{"formula": "a-Al2O3 (7.2 OH/nm²)", "case": "reaction OH* + benzotriazole → C6H4N3* + H2O, 10 Pa gas pressure, 1.11 nm² cell", "xc": "transition-state theory on ωB97M-V//r2SCAN+rVV10", "remark": "r2SCAN+rVV10 missed its lab check on sticking probabilities; a higher saddle may lie on the way; includes a surface proton's move; one patch of a glass that a learned potential made; other bonds change too; the slab has a lower form", "Arrhenius activation energy for reaction from the adsorbed state (250 °C) [eV]": 0.51, "base-10 logarithm of the unimolecular rate constant from the adsorbed state in s⁻¹ at 250 °C": 7.4}
{"formula": "clean C54-TiSi2(001)", "case": "reaction MoO2Br2 → MoO2* + Br* + Br* (in which further bonds part too), 10 Pa gas pressure, 1.57 nm² cell", "xc": "transition-state theory on optB88-vdW//r2SCAN+rVV10", "remark": "r2SCAN+rVV10 missed its lab check on sticking probabilities; a lower path may exist; includes a rearrangement of the surface; its electronic state is in doubt; other bonds change too; the slab has a lower form", "log10(r_net / s⁻¹) per site at 150 °C, competing reactions neglected": 4.2, "log10(r_net / s⁻¹) per site at 250 °C, competing reactions neglected": 4.1, "log10(r_net / s⁻¹) per site at 350 °C, competing reactions neglected": 4.1, "log10(r_net / s⁻¹) per site at 450 °C, competing reactions neglected": 4.0}
{"formula": "otherwise H-passivated Ge(001)-2×1 surface", "case": "reaction SiH4(g) → SiH3* + H* (dissociative adsorption; SiH3 goes to the Ge atom and H to the Sn atom) at the two atoms of one dimer (bare Ge and bare Sn), surface cell area 2.56 nm²", "xc": "r2SCAN+rVV10", "Si–Ge distance for the bond formed in the reaction, in the product [Å]": 2.37, "H–Sn distance for the bond formed in the reaction, in the product [Å]": 1.72}
{"formula": "isolated Cu adatom on Au(111)", "xc": "transition-state theory on PBEsol with r2SCAN+rVV10's prefactor", "remark": "the same calculation in r2SCAN+rVV10 missed its lab check on barriers", "surface-diffusion hop rate per path, lowest-barrier direction, 25 °C [s⁻¹]": 1.3e+10, "surface-diffusion hop rate per path, lowest-barrier direction, 100 °C [s⁻¹]": 3.8e+10, "surface-diffusion hop rate per path, lowest-barrier direction, 250 °C [s⁻¹]": 1.3e+11}
{"formula": "a-GaZnO (Ga:Zn = 1:5)", "case": "Zn atom (bonded to 4 O at 1.89 to 2.08 Å), no defects, quench #1", "xc": "DFT (r2SCAN)", "remark": "such values missed their lab check; a learned potential made the glass", "⁶⁷Zn quadrupole coupling C_Q (eQV_zz/h) [MHz]": -32.9, "quadrupolar asymmetry": 0.45}
{"formula": "SiO2/Si0.5Ge0.5(001) strained to Si", "case": "O atom (bonded to 2 Si at 1.61 to 1.62 Å with an angle of 157°; 4.7 Å into the amorphous SiO2 from the interface) in a stack", "xc": "hybrid DFT (HSE06)", "remark": "one small model of the interface; the alloy is an ordered stand-in", "net charge on O from ground-state IAO population analysis [e]": -0.92}
{"formula": "pair of neutral Sc and Br atoms in vacuum", "case": "spin-polarized (unrestricted), lowest state found", "xc": "scalar-relativistic r2SCAN", "2M_S at R = 1.2 Å": 4, "2M_S at R = 1.3 Å": 2, "2M_S at R = 1.4 Å": 0.00, "2M_S at R = 1.5 Å": 0.00, "2M_S at R = 1.6 Å": 0.00, "2M_S at R = 1.8 Å": 0.00}
{"formula": "hydrogenated amorphous silicon carbide (SiC:H) with 42% H (modelled as Si40C44H60)", "case": "reaction Si-CH3 + HF → Si-F + CH4 of one molecule with one Si-CH3 bond, at one 1.86 Å bond picked as typical, with the attacked Si bonded to 4 C, and the leaving C to 3 H and 1 Si at angles of 107°, 113° and 114° to the bond", "xc": "r2SCAN on r2SCAN+rVV10 geometries", "remark": "the same calculation in r2SCAN+rVV10 missed its lab check on reaction energies; the glass is a bond-switching model", "E(reacted glass) + E(gas-phase by-product) − E(pristine glass) − E(gas-phase reactant) [eV]": -1.80}
{"formula": "binding of neutral C4H6O6 to [Ti(OH)4(H2O)2] in water yielding [Ti(C4H4O6)(OH)2(H2O)2] and 2 H2O", "case": "ligand, in any protonation state: L-tartrate", "xc": "PBE0-D3(BJ)/SMD//B3LYP-D4 with 12 explicit outer waters", "remark": "not checked against measurements, and ωB97M-V/SMD's mean absolute error on binding constants is 1.8 log units", "log_10 K (25 °C)": 11.8}
{"formula": "diamond cubic Si", "sg": "Fd-3m", "case": "Bi on Si's site next to N on Si's site, charge 0, C3v symmetry, atom: the defect's N, with 3 Si as neighbours", "xc": "DFT (r2SCAN)", "largest eigenvalue of the on-site force-constant matrix (all other atoms held fixed) [eV/Å²]": 18.8, "middle eigenvalue of the on-site force-constant matrix with all other atoms held fixed [eV/Å²]": 18.2, "minimum principal value of the onsite force-constant tensor Φ_ii (all other atoms clamped) [eV/Å²]": 5.71}
{"formula": "Ni2LaGe2", "sg": "I4/mmm", "case": "structure optimized with r2SCAN", "xc": "hybrid DFT (HSE06)", "areal ballistic conductance for transport normal to the (001) plane [×10¹⁵ S/m²]": 0.688, "areal ballistic conductance for transport normal to the (100) plane [×10¹⁵ S/m²]": 0.581, "areal ballistic conductance for transport normal to the (110) plane [×10¹⁵ S/m²]": 0.570, "areal ballistic conductance for transport normal to the (101) plane [×10¹⁵ S/m²]": 0.639, "areal ballistic conductance for transport normal to the (111) plane [×10¹⁵ S/m²]": 0.605}
{"formula": "MeSH adsorbed on bare cubic TaN(100), distorted", "case": "non-dissociative adsorption, θ = 0.65 nm⁻²", "xc": "rev-vdW-DF2", "remark": "the same calculation in r2SCAN+rVV10 missed its lab check; the thin slab distorts; the surface is metastable, as it has a lower form", "energy of adsorption, negative when adsorption is favorable [eV]": -1.05}
{"formula": "amorphous InGaZnO4 (cooled at 3 K/ps)", "case": "In atom (bonded to 6 O; 2.97 Å from the defect) at interstitial H (charge +1; as a hydroxyl; nearest metals Zn at 2.4 Å, Zn at 2.4 Å, In at 2.5 Å, Ga at 2.6 Å and Ga at 2.9 Å)", "xc": "DFT (r2SCAN)", "remark": "not checked against measurements; a learned potential made the glass; includes a lasting rearrangement of the glass; without the cell's charged background, about 0.2 eV higher per unit of positive charge; with the core hole its sign may differ", "initial-state ΔBE(In 1s) vs. the In mean in the defect-free film [eV]": -0.43, "initial-state In 1s core-level binding energy shift relative to the same atom in the defect-free structure [eV]": 0.07}
{"formula": "Ti in place of Hf in a stack of (010) monoclinic HfO2 between (001) TiN electrodes", "case": "in m-HfO2, 3.3 Å from the outermost atomic plane of the electrode at interface 1, coordinated by 7 O, 9.4×10¹³ cm⁻²", "xc": "LAK", "remark": "one site in one model; includes another atom's leaving its site", "Bader electron transfer from the defect to the electrode": -0.16, "Bader charge on Ti [e]": 2.30}
{"formula": "pair of neutral B and Ca atoms in vacuum", "case": "spin-polarized (unrestricted), lowest state found", "xc": "scalar-relativistic r2SCAN", "2M_S at R = 0.8 Å": 1, "2M_S at R = 0.9 Å": 1, "2M_S at R = 1 Å": 1, "2M_S at R = 1.1 Å": 1, "2M_S at R = 1.2 Å": 1, "2M_S at R = 1.3 Å": 1}
{"formula": "In2O3 in the amorphous phase", "case": "O atom (bonded to 4 In; 3.58 Å from the defect) at interstitial H (charge +1; as a hydroxyl; nearest metals In at 2.4 Å, In at 2.4 Å, In at 2.8 Å, In at 2.9 Å and In at 3.3 Å)", "xc": "HSE06 on r2SCAN geometries", "remark": "such values missed their lab check; a learned potential made the glass", "¹⁷O quadrupolar coupling constant C_Q [MHz]": -1.10}
{"formula": "clean tungsten (110) surface", "case": "reaction Hf(MeCp)2Me(OMe) → Hf(MeCp)2(OMe)* + Me* (Hf(MeCp)2Me(OMe) = methoxo(methyl)bis(methylcyclopentadienyl)hafnium) at a full inhibitor layer of 3-hexyne (bound by hexyne → C6H9* + ½ H2; 3.4 per nm²), 10 Pa gas pressure, 1.48 nm² cell", "xc": "transition-state theory on rev-vdW-DF2//r2SCAN+rVV10", "remark": "not checked against measurements; a product has no bond to the surface, and might desorb; with estimated vibrations", "log10(r_net / s⁻¹) per site at 150 °C, competing reactions neglected": -32.3, "log10(r_net / s⁻¹) per site at 250 °C, competing reactions neglected": -27.1, "log10(r_net / s⁻¹) per site at 350 °C, competing reactions neglected": -23.6}
{"formula": "surface reaction MoF4_ads → MoF3_ads + F_ads on single-crystal Mo(321)", "xc": "harmonic transition-state theory on RPBE//rev-vdW-DF2", "base-10 logarithm of the forward reaction rate constant in s⁻¹ at 200 °C": 12.6, "base-10 logarithm of the forward reaction rate constant in s⁻¹ at 300 °C": 12.7, "base-10 logarithm of the forward reaction rate constant in s⁻¹ at 400 °C": 12.8, "lg(k_rev/s⁻¹) at 300 °C, site-normalised, unit coverages": 5.0}
{"formula": "amorphous SiO2 after drying, with 1.4 free OH/nm² and exposed, strained Si centers", "case": "surface O atom (bonded to Si, and to Ta of the adsorbate; 0.5 Å below the adsorbate-free surface's top heavy atom) beside reacted Ta(NMe2)5 (split into C8H24N4Ta (on O) and C2H6N (on Si)), surface concentration Γ = 0.69 nm⁻²", "xc": "r2SCAN on r2SCAN+rVV10 geometries", "remark": "one small patch, and a learned potential made the glass; the surface is metastable, as it has a lower form; other products may be lower", "ground-state q_Bader(O) [e]": -1.47, "final-state Bader charge of O, including the core-hole charge [e]": -0.85}
{"formula": "pristine TiN(100)", "case": "reaction HfCp2Me2 → C12H15Hf* + H* (by C-H scission, with the H going to the surface's N; HfCp2Me2 = bis(cyclopentadienyl)dimethylhafnium), 10 Pa gas pressure, 1.16 nm² cell", "xc": "transition-state theory on rev-vdW-DF2//r2SCAN+rVV10", "remark": "this method missed its lab check on sticking probabilities; with estimated vibrations", "base-10 logarithm of the unimolecular rate constant from the adsorbed state in s⁻¹ at 250 °C": 3.3}
{"formula": "surface-bound CH3 on the (0001) facet of ruthenium", "case": "1.02 nm² surface supercell", "xc": "optB88-vdW//rev-vdW-DF2", "remark": "at best metastable in rev-vdW-DF2; a forced packing, past saturation", "mean adsorption energy (per adsorbate, negative for favorable adsorption) at a surface density of 12.8 nm⁻² [eV]": -1.25}
{"formula": "the gas-phase dissociation C(OH) → C + OH", "xc": "ωB97M-V//ωB97X-D3(BJ)", "remark": "not checked against measurements", "BDE at 0 K [eV]": 5.58}
{"formula": "the gas-phase dissociation HfCl(OH)2 → HfCl(OH) + OH", "xc": "B2GP-PLYP-D3(BJ)//ωB97X-D3(BJ)", "remark": "not checked against measurements; the spin-orbit correction may lower a closed shell slightly too much", "BDE at 0 K [eV]": 5.56}
{"formula": "WC (tungsten carbide)", "sg": "P-6m2", "case": "unsupported nanowire of diameter 1.54 nm with its axis along [2-1-10], made, wire stoichiometry W26C26, 52 atoms in the 1D unit cell", "xc": "PBEsol on rescaled r2SCAN geometries", "remark": "not checked against measurements", "excess energy with respect to bulk at 0 K [eV per atom]": 0.758, "surface excess energy based on nominal area at 0 K [J m-2]": 4.51}
{"formula": "α-aluminum fluoride", "case": "substitutional lanthanum impurity at the aluminum site, under the most favourable growth conditions for the dopant, Δμ_La = -2.52 eV and Δμ_Al = 0 eV relative to the elemental phases", "xc": "r2SCAN with HSE06 band edges", "remark": "not converged with the cell's size; not checked against measurements", "ΔE_f(q = 0) with the Fermi energy at the VBM [eV]": 3.08}
{"formula": "oxygen vacancy in amorphous Ga2O3", "case": "average of all samples", "xc": "r2SCAN + transition-state theory", "remark": "a learned potential made the glass; not checked against measurements", "log10(D [cm²/s]) (q = +2, T = 100 °C)": -24.1, "log10(D [cm²/s]) (q = +2, T = 200 °C)": -19.3, "log10(D [cm²/s]) (q = +2, T = 300 °C)": -16.2, "log10(D [cm²/s]) (q = +2, T = 400 °C)": -14.0}
{"formula": "β-Si3N4(0001) with 6.0 NH2 and 6.0 NH per nm²", "case": "reaction N-Hf(NH2)(NEtMe)2* + NH3 → N-Hf(NH2)2(NEtMe)* + HNEtMe (co-reactant's ligand exchange; following N-H* + Hf(NEtMe)4 → N-Hf(NEtMe)3* + HNEtMe and then N-Hf(NEtMe)3* + NH3 → N-Hf(NH2)(NEtMe)2* + HNEtMe; the grafted Hf is bonded to one NH and one NH2 of the surface), 1.50 nm² cell", "xc": "transition-state theory on rev-vdW-DF2//r2SCAN+rVV10", "remark": "r2SCAN+rVV10 missed its lab check on barriers; the products lie above the transition state", "log10 of the rate coefficient in s⁻¹ for crossing the barrier out of the adsorbed state at 300 °C": 6.4, "log10 of the rate coefficient in s⁻¹ for crossing the barrier out of the adsorbed state at 400 °C": 7.3}
{"formula": "the sixth transition state in the aqueous cleavage of the Si-O bond of SiF3-OSi(NH2)3 (a cluster model of silicon oxynitride) by HF2⁻", "case": "3 further explicit waters, etchant at 1 mol/L, associative path; at this point: 4 H transfers", "xc": "ωB97M-V/SMD//B3LYP-D4", "WBI of the Si–O bond to the leaving group": 0.51, "IAO atomic charge at the Si centre [e]": 1.98, "q_IAO(leaving O) [e]": -0.99}
{"formula": "CF2 adsorbed on Ge(100)-(2×1), with one Cl on each dimer atom", "case": "coverage 0.78 per nm², intact", "xc": "r2SCAN+rVV10", "remark": "distant slab atoms move, so it may depend on the cell's size; at best metastable, as a reacted form is lower in r2SCAN+rVV10; a bond of the surface opens", "net Bader charge of the adsorbate [e]": -0.73, "adsorption-induced change in vacuum level, ΔE_vac [eV]": -0.23}
{"formula": "In-Ga-Zn oxide (amorphous, 1:1:4 metal atomic ratio)", "case": "Zn atom (bonded to 3 O and 1 H; to 4 O without the defect; 1.72 Å from the defect) at an O vacancy holding one H (charge -1; as H on metal; the missing O was bonded to 1 In and 2 Zn; nearest metals Zn at 1.9 Å, Zn at 1.9 Å, In at 2.5 Å, Zn at 3.0 Å and Ga at 3.1 Å)", "xc": "DFT (r2SCAN)", "remark": "such values missed their lab check; a learned potential made the glass; metals trap two of the electrons, and in HSE06 such forms are almost never as stable as charge +1; includes a lasting rearrangement of the glass; the sign means little, as η is near 1", "⁶⁷Zn quadrupole coupling C_Q (eQV_zz/h) [MHz]": 14.8, "quadrupolar asymmetry": 0.96}
{"formula": "charge-compensated Pr-doped tetragonal HfO2 (P42/nmc) with Pr on 6.25% of cation sites and vacancies on 1.56% of O sites", "case": "stress-free, Hf30Pr2O63 SQS supercell, one configuration", "xc": "DFT (PBEsol)", "remark": "not checked against measurements; the tetragonal cell is distorted, and is tetragonal only on average; the cell is held, and may deform if free", "⟨ε_∞⟩": 5.10}
{"formula": "subsurface Cl interstitial in Rh(100)", "case": "energetically most favourable site 2.15–4.3 Å into the slab, at 1.7 Cl atoms per square nanometre", "xc": "rev-vdW-DF2", "remark": "a host atom moved far off its site", "h_Cl above the clean-surface top atomic plane [Å]": -2.57, "closest chlorine–rhodium contact distance [Å]": 2.18, "partial charge on Cl from Bader analysis [e]": -0.33}